Calculated properties

PET-MAD-S 1.6 (machine-learned potential) run on PdAl₂ in Fm-3m finished: polycrystalline shear modulus in the Voigt-Reuss-Hill approximation = 29.87 GPa, Young's modulus (Voigt–Reuss–Hill average) = 82.51 GPa, C11 = 154.2 GPa, C12 = 96.63 GPa, C44 = 30.61 GPa, VRH Poisson's ratio = 0.381